| Crystal | Space group | Case | Functional | Remark | Result |
|---|---|---|---|---|---|
| BeHg2Zn2Se5 | I-4m2 | +1.2% uniaxial strain along [100] | HSE06 | - | frequency of the lowest Γ-point optical mode (negative values denote imaginary frequencies) 27.13 cm-1 |
| HfPdGe | P63mc | - | PET-MAD-S 1.6 (machine-learned potential) | - | volume 17.3 Å3/atom |
| ZnO (zinc monoxide) | P63mc | - | r²SCAN | without LO-TO splitting | highest optical phonon frequency at Γ 563 cm-1 |
| LiLaNI | R3m | - | PBEsol | - | bulk modulus B0 47 GPa |
| MgPb2SSe2 | Imm2 | uniaxial [100] strain of +0.75% | LDA | - | volume 24.2 Å3/atom |
| AlCo3 | Fm-3m | - | PBEsol | without LO-TO splitting | highest optical phonon frequency at Γ 360 cm-1 |
| ordered CdSe0.5S0.5 | P-4m2 | m/n superlattice, m = 1, n = 1 | PBEsol | - | volume 26.4 Å3/atom |
| rhombohedral perovskite lanthanum aluminium oxide | - | (0001)-plane biaxial strain: -1.5% | r²SCAN | - | energy difference ΔE with respect to the unstrained lattice 7.235 meV/atom; average in-plane stress (tensile positive) -7.247 GPa |
| HfRu3B | Pm-3m | - | r²SCAN | without LO-TO splitting | highest optical phonon frequency at Γ 638 cm-1 |
| Sc2SbTe | P-6m2 | on the lattice of Sc2SbSe | rSCAN | - | calculated band-gap energy 0.00 eV |
| ordered In0.5Al0.5Te | Cm | - | rVV10 | - | D_calc 5.032 g cm⁻³; ⟨dNN⟩ 2.812 Å; lattice constant a 7.011 Å; unit-cell edge length b 12.47 Å; lattice constant c 6.944 Å; conventional unit-cell parameter β 120.3 ° |
| AlTe (aluminium monotelluride) | I4/mcm | - | HSE06 | - | volume 27.8 Å3/atom |